{"formula": "transition state of the gas-phase oxidative addition Cu(hfac) + CH3CH2I → Cu(C2H5)(hfac)I", "case": "singlet path; hfac: hexafluoroacetylacetonate", "xc": "ωB97X-D3(BJ)", "magnitude of the imaginary vibrational frequency [cm^-1]": 159, "sum of Hirshfeld atomic charges Σq over the fragment from reactant 1 [e]": -0.06}
{"formula": "reaction Co(tmeda)Cl2* → Co(tmeda)Cl* + Cl* on Si-terminated CoSi2(111) precovered with 5.4 CH3 per nm²", "case": "1.49 nm² cell, tmeda: tetramethylethylenediamine", "xc": "harmonic transition-state theory on r²SCAN+rVV10//rev-vdW-DF2", "remark": "the same calculation in rev-vdW-DF2 missed its lab check on clean surfaces' barriers; the surface itself rearranges; the barrier may be too low, as DFT didn't follow the whole path; any barrier to entering the layer is left out; may be too fast, as any rise to the separated fragments isn't counted", "log10(reaction probability per collision from the gas) at 300 °C, site blocking by the layer ignored": 0.0}